First-principles data

| Crystal | Functional | Remark | Result |
|---|---|---|---|
| amorphous Si38C35H21O6 at 2.064 g/cm³ | DFT-r2SCAN | a learned potential made the glass | static relative permittivity εr 7.04 |
| amorphous As27Ge18Ga13Te34.4Se7.6 | r2SCAN+D3 | a learned potential made the glass | theoretical electronic band gap ignoring tail states 1.17 eV |
| non-crystalline 34.2Al2O3–36.2CaO–29.5BaO (mol%) | DFT-r2SCAN | a learned potential made the glass | static relative permittivity εr 12.1 |
| non-crystalline 53.3HfO2–18.3Nb2O5–28.4ZrO2 (mol%) | r2SCAN+rVV10 | a learned potential made the glass | mass density (ρ) 6.990 g/cm^3; modulus of elasticity 135 GPa; avg. CN of cations 6.36; average bond length 2.081 angstrom; E_form -3.42 eV/atom |
| non-crystalline Sb33Ge30S37 | r2SCAN+rVV10 | a learned potential made the glass | mass density (ρ) 4.574 g/cm^3; modulus of elasticity 31.7 GPa; mean coordination number (MCN) 2.97; average bond length 2.533 angstrom; E_form -0.0714 eV/atom |
| non-crystalline 94SiO2–6ZnO (mol%) | r2SCAN with HSE06's shift | a learned potential made the glass | theoretical Tauc gap 6.80 eV; index of refraction (n) for 633 nm light 1.479 |
| amorphous Zr32Si28La22Hf18 oxide | r2SCAN+rVV10 | a learned potential made the glass | mass density (ρ) 5.571 g/cm^3; modulus of elasticity 103 GPa; avg. CN of cations 5.86; average bond length 2.137 angstrom; E_form -3.51 eV/atom |
| non-crystalline 47.6Al2O3–21.9La2O3–21Ta2O5–9.5SiO2 (mol%) | DFT-HSE06 | a learned potential made the glass | theoretical energy gap including band tails 5.15 eV |
| non-crystalline Ge15Se66Te19 | r2SCAN+rVV10 | a learned potential made the glass | mass density (ρ) 4.533 g/cm^3; modulus of elasticity 14.7 GPa; mean coordination number (MCN) 2.34; average bond length 2.451 angstrom; E_form -0.0413 eV/atom |
| non-crystalline 77.3ZnO–22.7Ga2O3 (mol%) | DFT-r2SCAN | a learned potential made the glass | static relative permittivity εr 11.4 |
| non-crystalline Ag23Ge9Te68 | r2SCAN+rVV10 | a learned potential made the glass | mass density (ρ) 6.510 g/cm^3; modulus of elasticity 30.9 GPa; mean coordination number (MCN) 3.74; average bond length 2.835 angstrom; E_form 0.0433 eV/atom |
| non-crystalline Ge37As28S30Te5 | DFT-r2SCAN | a learned potential made the glass | static relative permittivity εr 16.6 |
| a-Ni50Mo32W18 | DFT-r2SCAN | a learned potential made the glass | mass density (ρ) 11.66 g/cm^3; mean coordination number (MCN) 12.4; average bond length 2.666 angstrom; E_form 0.181 eV/atom |
| non-crystalline N37Si30H27O6 (density 2.627 g/cm³) | r2SCAN with HSE06's shift | a learned potential made the glass; this method failed a lab check: refractive index | index of refraction (n) for 633 nm light 1.956 |
| non-crystalline 61.6Ga2O3-17In2O3-21.4ZnO (mol%) | r2SCAN with HSE06's shift | a learned potential made the glass | index of refraction (n) for 633 nm light 1.960 |
| non-crystalline Ge22Ga12Sb12Se54 | r2SCAN with HSE06's shift | a learned potential made the glass | index of refraction (n) for 1550 nm light 3.165 |
| non-crystalline 71.8SiO2–16B2O3–6.4Al2O3–5.8Li2O (mol%) | r2SCAN+rVV10 | a learned potential made the glass | mass density (ρ) 2.141 g/cm^3; modulus of elasticity 51.3 GPa; avg. CN of cations 3.73; average bond length 1.618 angstrom; E_form -2.86 eV/atom |
| non-crystalline 44.9Ta2O5–27.5HfO2–17.4SiO2–10.1ZrO2 (mol%) | r2SCAN+rVV10 | a learned potential made the glass | mass density (ρ) 6.938 g/cm^3; modulus of elasticity 94.2 GPa; avg. CN of cations 5.51; average bond length 1.969 angstrom; E_form -3.15 eV/atom |
| non-crystalline Sb18Ge17Se65 | DFT-HSE06 | a learned potential made the glass | theoretical electronic band gap ignoring tail states 2.24 eV |
| non-crystalline 41.8SnO2–27.5ZnO–20.9HfO2–9.9In2O3 (mol%) | r2SCAN with HSE06's shift | a learned potential made the glass | theoretical Tauc gap 2.83 eV; index of refraction (n) for 633 nm light 2.056 |
| amorphous Ge20Sb20Te38S22 | r2SCAN with HSE06's shift | a learned potential made the glass; this method failed a lab check: Tauc gap, between like materials | theoretical Tauc gap 0.825 eV |
| non-crystalline 44.6Al2O3–20.7B2O3–26.4SiO2–8.3SrO (mol%) | r2SCAN with HSE06's shift | a learned potential made the glass | theoretical Tauc gap 6.41 eV; index of refraction (n) for 633 nm light 1.593 |
| non-crystalline Sb35Se60Te5 | r2SCAN+rVV10 | a learned potential made the glass | mass density (ρ) 5.266 g/cm^3; modulus of elasticity 21.5 GPa; average bond length 2.652 angstrom; E_form -0.150 eV/atom |
| non-crystalline As18Se82 | r2SCAN+D3 | a learned potential made the glass | E_form 0.0422 eV/atom |
| non-crystalline 34.2Ta2O5–33.6TiO2–32.2HfO2 (mol%) | r2SCAN with HSE06's shift | a learned potential made the glass | theoretical Tauc gap 4.26 eV; index of refraction (n) for 633 nm light 2.179 |
| amorphous Hf51La49 oxide | r2SCAN+rVV10 | a learned potential made the glass | mass density (ρ) 7.755 g/cm^3; modulus of elasticity 105 GPa; avg. CN of cations 6.58; average bond length 2.310 angstrom; E_form -3.77 eV/atom |
| amorphous Si81Al10Ca9 oxynitride with 33% N | r2SCAN with HSE06's shift | a learned potential made the glass | theoretical Tauc gap 5.45 eV; index of refraction (n) for 633 nm light 1.703 |
| amorphous C64Si20N11H5 at 2.029 g/cm³ | r2SCAN+rVV10 | a learned potential made the glass | modulus of elasticity 140 GPa; mean coordination number (MCN) 3.17; average bond length 1.645 angstrom; E_form 0.275 eV/atom; pressure (p) -2.9 GPa |
| amorphous Fe49B33Co18 | DFT-r2SCAN | a learned potential made the glass | mass density (ρ) 7.308 g/cm^3; mean coordination number (MCN) 11.9; average bond length 2.380 angstrom; E_form -0.0406 eV/atom |
| amorphous Si70B16Mg14 oxynitride with 69% N | r2SCAN+rVV10 | a learned potential made the glass | mass density (ρ) 2.767 g/cm^3; modulus of elasticity 170 GPa; avg. CN of cations 3.91; average bond length 1.743 angstrom; E_form -1.56 eV/atom |
| amorphous Hf67Si27Al6 oxide | DFT-r2SCAN | a learned potential made the glass | static relative permittivity εr 14.2 |
| non-crystalline 94.2TiO2–5.8Ta2O5 (mol%) | r2SCAN with HSE06's shift | a learned potential made the glass | theoretical Tauc gap 4.09 eV; index of refraction (n) for 633 nm light 2.397 |